DFT results

| formula | symmetry | case | theory | remark | E$_{f}$ [eV] |
|---|---|---|---|---|---|
| Zr2S3Se | P3m1 | neutral S vacancy (site 3 of 3), 54-atom cell, from the pure elements | r2SCAN+D3(BJ) | doubtful | 3.87 |
| Al$_{2}$PAs | P3m1 | As$_\text{P}^{×}$ center, +1.2% biaxial (0001) strain, 36-atom supercell, elemental reference states | PW91 | doubtful: it includes the strain energy of another functional's geometry | 0.25 |